* SrIn6Sn2 (P-3m1): r²SCAN mean Sr Bader volume 20.8 Å3, mean In Bader volume 27.0 Å3, mean Sn Bader volume 33.2 Å3